DFT results

* SiBr3 (R-3): rev-vdW-DF2 directionally averaged hole effective mass (harmonic mean) 1.745 m_0, Voigt–Reuss–Hill shear modulus 5.03 GPa, Young's modulus (Voigt–Reuss–Hill average) 12.61 GPa, elastic stiffness constant C11 19.01 GPa, elastic stiffness constant C12 4.94 GPa
* KScIn2Br6 (R3), at 1.5 GPa: GW (G₀W₀@PBEsol) calculated bandgap energy 4.43 eV
* ordered NaBr0.5I0.5 (Imma): DFT (LDA) E_f -1.66 eV atom⁻¹
* TiMnCo6 (P4/mmm), +1.5% biaxial strain in the (001) plane: PBEsol+DMFT largest persistent d-electron local moment in the paramagnet 1.431 μB, instantaneous d-shell moment (maximum over sites) 2.473 μB, mass enhancement factor 1.951